Computed values

Formula; Space group; System; Theory; Remark; Result
GeNiPdSi; Pm; +5.4% shear strain between [100] and [010]; LDA; -; "mean distance to the closest neighbouring atom 2.327 angstrom; shortest center-to-vertex distance in the Ge coordination polyhedron 2.334 angstrom; distance from Ge to its farthest first-shell neighbor 2.840 angstrom"
ordered Sc0.8In0.2N; R-3m; +3% biaxial strain in the (0001) plane, other dimensions held; r2SCAN; -; "mean distance to the closest neighbouring atom 2.306 angstrom; shortest center-to-vertex distance in the In coordination polyhedron 2.355 angstrom; distance from In to its farthest first-shell neighbor 2.355 angstrom"
MoN3Zr2; P-3m1; -2.4% uniaxial strain along [0001], other dimensions held; PBEsol; -; "mean distance to the closest neighbouring atom 2.197 angstrom; shortest center-to-vertex distance in the Zr coordination polyhedron 2.206 angstrom; distance from Zr to its farthest first-shell neighbor 2.256 angstrom"
BiSb5Te9; -; nanosheet, +2% uniaxial strain in its plane, at right angles to a shortest lattice vector, other dimensions held; PBE; -; "mean distance to the closest neighbouring atom 3.061 angstrom; vertical distance between the top and bottom atoms 7.414 angstrom; shortest center-to-vertex distance in the Sb coordination polyhedron 3.011 angstrom; distance from Sb to its farthest first-shell neighbor 3.245 angstrom"
GeSiO4; P63; -1.5% biaxial strain in the (0001) plane, other dimensions held; PBE; -; "mean distance to the closest neighbouring atom 1.643 angstrom; shortest center-to-vertex distance in the Si coordination polyhedron 1.612 angstrom; distance from Si to its farthest first-shell neighbor 1.634 angstrom"
HfN; Fm-3m; on the lattice of TiN; PBE; -; "mean distance to the closest neighbouring atom 2.126 angstrom; average Hf-site bond length (6 nearest neighbors) 2.126 angstrom"
diiodine pentoxide; P21/c; +3% biaxial strain in the (010) plane, other dimensions held; r2SCAN; -; "mean distance to the closest neighbouring atom 1.813 angstrom; shortest center-to-vertex distance in the O coordination polyhedron 1.773 angstrom; distance from O to its farthest first-shell neighbor 1.971 angstrom"
Sr3Ru2O7; I4/mmm; -4.5% uniaxial strain along [110], other dimensions held; PBEsol; -; "mean distance to the closest neighbouring atom 2.068 angstrom; shortest center-to-vertex distance in the O coordination polyhedron 1.908 angstrom; distance from O to its farthest first-shell neighbor 2.009 angstrom"
GeO4Pt3; Cm; on the lattice of Sn3GeO4; rev-vdW-DF2; -; "mean distance to the closest neighbouring atom 2.023 angstrom; average Pt-site bond length (4 nearest neighbors) 2.032 angstrom"
Sr2Cu3O4Cl2; I4/mmm; on the lattice of Sr2Cu3O4Br2; PBEsol; -; "mean distance to the closest neighbouring atom 2.274 angstrom; average Cl-site bond length (6 nearest neighbors) 3.198 angstrom"
TiSiO4; Cmmm; on the lattice of SnSiO4; PBE; -; "mean distance to the closest neighbouring atom 1.891 angstrom; average Ti-site bond length (6 nearest neighbors) 2.014 angstrom"
TiSSe; -; sheet, -1.5% uniaxial strain in its plane, at right angles to a shortest lattice vector; PBEsol; -; "mean distance to the closest neighbouring atom 2.429 angstrom; vertical distance between the top and bottom atoms 2.990 angstrom; shortest center-to-vertex distance in the Se coordination polyhedron 2.538 angstrom; distance from Se to its farthest first-shell neighbor 2.553 angstrom; in-plane lateral strain 0.290 %"
HfO5W; Pm; -3% biaxial strain in the (010) plane, other dimensions held; PBEsol; -; "mean distance to the closest neighbouring atom 1.887 angstrom; shortest center-to-vertex distance in the W coordination polyhedron 1.774 angstrom"
CaCdS3Zn; P3m1; +2% biaxial strain in the (0001) plane, other dimensions held; PBE; -; "mean distance to the closest neighbouring atom 2.512 angstrom; shortest center-to-vertex distance in the Cd coordination polyhedron 2.576 angstrom; distance from Cd to its farthest first-shell neighbor 2.588 angstrom"
4H-BaMnO3; P63/mmc; +3% biaxial strain in the (11-20) plane, other dimensions held; PBEsol; not the ground state; "mean distance to the closest neighbouring atom 2.109 angstrom; shortest center-to-vertex distance in the Mn coordination polyhedron 1.913 angstrom; distance from Mn to its farthest first-shell neighbor 1.984 angstrom"
CoNbS4; -; nanosheet; PBE; -; "mean distance to the closest neighbouring atom 2.333 angstrom; vertical distance between the top and bottom atoms 3.080 angstrom; cell parameter a 3.359 angstrom; cell length b 5.390 angstrom; average Co-site bond length (6 nearest neighbors) 2.316 angstrom"
HfN3V2; P-3m1; -; PBEsol; -; "mean distance to the closest neighbouring atom 2.095 angstrom; cell parameter a 3.013 angstrom; unit cell dimension c 7.202 angstrom; average V-site bond length (6 nearest neighbors) 2.078 angstrom"
TiCr3O6; R3; +1.5% shear strain between [1-100] and [0001]; PBE; -; "mean distance to the closest neighbouring atom 1.971 angstrom; shortest center-to-vertex distance in the O coordination polyhedron 1.959 angstrom; distance from O to its farthest first-shell neighbor 2.099 angstrom"
Co2Fe3Ni; Cmmm; +3% uniaxial strain along [100], other dimensions held; PBEsol; -; "mean distance to the closest neighbouring atom 2.426 angstrom; shortest center-to-vertex distance in the Fe coordination polyhedron 2.412 angstrom; distance from Fe to its farthest first-shell neighbor 3.035 angstrom"
C2Co3Fe3Mg2; P4mm; +1% uniaxial strain along [110], other dimensions held; PBEsol; -; "mean distance to the closest neighbouring atom 2.029 angstrom; shortest center-to-vertex distance in the Co coordination polyhedron 1.869 angstrom; distance from Co to its farthest first-shell neighbor 1.885 angstrom"
NbMo3S8; Pmm2; +4.5% uniaxial strain along [001], other dimensions held; r2SCAN+D3(BJ); -; "mean distance to the closest neighbouring atom 2.421 angstrom; shortest center-to-vertex distance in the Nb coordination polyhedron 2.441 angstrom; distance from Nb to its farthest first-shell neighbor 2.491 angstrom"
CsHgF3; Pm-3m; on the lattice of CsPbF3; PBE; -; "mean distance to the closest neighbouring atom 2.656 angstrom; average Hg-site bond length (6 nearest neighbors) 2.453 angstrom"
BiCuPdSn; P3m1; on the lattice of AuCuSnBi; r2SCAN; -; "mean distance to the closest neighbouring atom 2.722 angstrom; average Pd-site bond length (8 nearest neighbors) 2.806 angstrom"
NiPtV; C2/c; +2.4% biaxial strain in the (001) plane, other dimensions held; PBEsol; -; "mean distance to the closest neighbouring atom 2.612 angstrom; shortest center-to-vertex distance in the Pt coordination polyhedron 2.613 angstrom; distance from Pt to its farthest first-shell neighbor 2.765 angstrom"